First-principles data

rev-vdW-DF2 run on Ir(111) with adsorbed BCl₃ finished: shortest interfacial B–Ir bond, adsorbate B to surface Ir = 2.13 Å, shortest interfacial Cl–Ir bond, adsorbate Cl to surface Ir = 2.44 Å, max. Cl-B bond length (adsorbate) = 1.97 Å